Simulation summary

tetragonal K₂PbSnCl₆ (No. 123) / DFT (r2SCAN) / calculated energy band gap: 1.49 eV
rhombohedral RuCu₄ (No. 166), with the lattice vectors of NiCu₄ / DFT (r2SCAN) / average nearest-neighbor distance: 2.471 Å / average nearest-neighbor distance at the 12-coordinate Ru site: 2.552 Å
tetragonal LaC₂ (No. 139), uniaxially strained by +1.6% along [001], zero transverse strain / DFT (PBEsol) / average nearest-neighbor distance: 1.755 Å / minimum distance from C to its nearest neighbors: 1.298 Å / largest C–ligand distance in the first coordination shell: 1.298 Å
CuGaBTe4 (I-4) / AM05 / bulk elastic modulus: 40 GPa
rhombohedral MgZnO₂ (No. 166), (0001) plane strained biaxially by -4.5% / BLYP / atomic volume: 9.5 A^3/atom
orthorhombic Hf₅Zr₅Pt₆ (No. 38) / PET-MAD-S 1.6 (machine-learned potential) (remark: without LO-TO splitting) / highest-frequency Γ mode without LO–TO splitting: 257 cm^-1
hexagonal SnSe (No. 194) / PW91 (remark: doubtful) / near-Fermi-level density of states (DOS, window half-width ≈ 0.2 eV): 0.155 states/eV per atom
TaMo3Se8 (Imm2), +1% biaxial strain in the (010) plane / PBE+D3(BJ) / largest Ta–ligand distance in the first coordination shell: 2.574 Å / εzz (z normal to the (010) plane): -0.421 %